Calculations on the 2D heterojunction of monolayer SnSe₂ and polar α-In₂Se₃-structured monolayer Al₂Se₃ (cells: 1×1 on 1×1, polar layer: strained to match, dipole toward SnSe₂, fourfold side at the interface) with HSE06 on r2SCAN+rVV10 geometries (remark: not checked against measurements) yield a valence band maximum of SnSe₂ relative to that of the polar layer of -1.114 eV, a valence band maximum of SnSe₂ relative to the vacuum level below the polar layer of -8.359 eV, a CBO (SnSe₂ CBM minus polar-layer CBM) of -2.077 eV and a SnSe₂ CBM referenced to the vacuum level on the polar-layer side of -6.863 eV.